DFT results

compound; space group; system; theory; result
V2HfWS8; Pmm2, No. 25; -; PBEsol+DMFT; "largest lasting moment of a d shell in the paramagnet 0.790 μB; largest instantaneous moment of a d shell 1.879 μB; mass enhancement of the quasiparticles 1.649"
Cu2TiAs2; P-3m1; -; PBEsol+DMFT; "largest lasting moment of a d shell in the paramagnet 0.132 μB; largest instantaneous moment of a d shell 1.595 μB; mass enhancement of the quasiparticles 1.181"
MoGaO4; Cmmm, No. 65; -; PBEsol+DMFT; "largest lasting moment of a d shell in the paramagnet 0.219 μB; largest instantaneous moment of a d shell 1.592 μB; mass enhancement of the quasiparticles 1.207"
HfNb2; P-62m; -; PBEsol+DMFT; "largest lasting moment of a d shell in the paramagnet 0.175 μB; largest instantaneous moment of a d shell 1.762 μB; mass enhancement of the quasiparticles 1.100"
YTiGe; P4/nmm; on the lattice of YZrGe; PBEsol+DMFT; "largest lasting moment of a d shell in the paramagnet 0.398 μB; largest instantaneous moment of a d shell 1.683 μB; mass enhancement of the quasiparticles 1.298"
Cd3Mn2SeTe4; I-4m2, No. 119; at the lattice parameters of Cd3Zn2SeTe4; PBEsol+DMFT; "largest lasting moment of a d shell in the paramagnet 4.803 μB; largest instantaneous moment of a d shell 4.823 μB"
ordered Zr0.5Ti0.5Si; Amm2, No. 38; -; PBEsol+DMFT; "largest lasting moment of a d shell in the paramagnet 0.090 μB; largest instantaneous moment of a d shell 1.628 μB; mass enhancement of the quasiparticles 1.096"
CoPtGeSi; Pmc2_1, No. 26; -; PBEsol+DMFT; "largest lasting moment of a d shell in the paramagnet 0.098 μB; largest instantaneous moment of a d shell 1.334 μB; mass enhancement of the quasiparticles 1.180"
O1-NiO2; P-3m1, No. 164; +0.75% axial strain in the [1-100] direction; PBEsol+DMFT; "largest lasting moment of a d shell in the paramagnet 0.000 μB; largest instantaneous moment of a d shell 1.199 μB"
TiAg; Pmma, No. 51; (010)-plane biaxial strain: +2.4%; PBEsol+DMFT; "largest lasting moment of a d shell in the paramagnet 0.639 μB; largest instantaneous moment of a d shell 1.796 μB; mass enhancement of the quasiparticles 1.566"
BaTiMnAs2O; Pmmm; -; PBEsol+DMFT; "largest lasting moment of a d shell in the paramagnet 3.470 μB; largest instantaneous moment of a d shell 3.663 μB"
MnIn12; Im-3, No. 204; -; PBEsol+DMFT; "largest lasting moment of a d shell in the paramagnet 3.540 μB; largest instantaneous moment of a d shell 3.681 μB"